germanium Ge-Ge bond oxidation (aqueous, oxidizer H$_{2}$O$_{2}$, cluster model GeH$_{2}$(GeH$_{3}$)-GeH$_{3}$), 3 further explicit waters, etchant at 1 mol/L, one-step oxidation | ωB97M-V/SMD//B3LYP-D4 (remark: this method missed its lab check) | electronic energy of the reactant complex relative to the isolated reactants: -26.3 kJ mol⁻¹ | electronic energy change from the isolated reactants to the product complex: -377.5 kJ mol⁻¹
Ge (Fd-3m) with P on 0.781% of the Ge sites (3.4×10²⁰ cm⁻³), periodic array of neutral dopants, at the undoped r2SCAN lattice, no spin-orbit coupling, conduction band edge taken at L | HSE06 on r2SCAN geometries (remark: not checked against measurements; the sampled k-points may miss some valleys) | E$_{F}$ relative to the CB edge (undoped host, equal number of excess electrons, jellium countercharge): 0.295 eV